| Compound | Space group | Functional | Remark | Mixing enthalpy with respect to Im-3m LiCa4B3N6 and Im-3m LiMg4B3N6 [meV atom⁻¹] |
|---|---|---|---|---|
| LiCa3MgB3N6 | R-3m | DFT-LDA | doubtful: it includes the strain energy of another functional's geometry | -8.236 |
| LiCaMg3B3N6 | R-3m | DFT (PBEsol) | doubtful: the cell and its end members may not have kept one structure | -26.86 |